compound	space group	case	theory	remark	top zone-centre optical mode [cm-1]
monoclinic SrSbO<sub>3</sub>	C2/m	-	GGA-PBEsol	without LO-TO splitting	586
monoclinic AgCuSbO<sub>3</sub>	Pc	-	SevenNet-0+D3(BJ) (machine-learned potential)	without LO-TO splitting	604
rhombohedral Cd<sub>5</sub>Mg<sub>2</sub>Se<sub>2</sub>Te<sub>5</sub>	R3m	-	PET-OMat-S (machine-learned potential)	without LO-TO splitting	286
rhombohedral CdHgSeTe	R3m	same cell size and shape as HgZnSeTe	GGA-PBEsol	without LO-TO splitting	208
cubic PbRuNbLi	F-43m	-	r²SCAN	without LO-TO splitting	389
tetragonal In<sub>3</sub>AuAs<sub>2</sub>Se<sub>2</sub>	P-4m2	-	PET-MAD-S 1.6 (machine-learned potential)	without LO-TO splitting	219
monoclinic ZrHf<sub>2</sub>Sr<sub>2</sub>O<sub>8</sub>	C2/m	-	MACE-MPA-0 (machine-learned potential)	without LO-TO splitting	605
monoclinic C<sub>2</sub>N<sub>4</sub>O<sub>4</sub>S<sub>3</sub>	C2/c	at 4.5 gigapascals	HSE06+D3(BJ)	without LO-TO splitting	1650